Q: What does HSE06-D3(BJ)//r2SCAN+rVV10 give for tricarbonyl(trimethylenemethane)ruthenium adsorbed on a full inhibitor layer of CF3COOH (bound by CF3COOH + OH* → C2O2F3* + H2O; 3.4 per nm²), less one molecule per cell, on amorphous SiO2 surface with an OH density of 4.1 nm⁻² (simulation cell cross-section 1.45 nm²) (remark: not checked against measurements; one patch of a glass that a learned potential made; the slab has a lower form)?
A: The adsorption energy of the intact molecule, negative when bound is -0.60 eV.